Simulation summary

| Formula | Case | Method | Remark | Shortest bond length Si-O (to the surface) [Å] | Longest bond length Si-O (to the surface) [Å] | Height above the adsorbate-free surface's top heavy atom [Å] |
|---|---|---|---|---|---|---|
| bare α-Al2O3(0001) | Si atom (bonded to 3 O of the surface) of reacted SiCl2 (split into Si (on O) and 2 × Cl (on Al)), coverage 0.73 per nm² | r²SCAN+rVV10 | other products may be lower | 1.81 | 1.89 | 1.1 |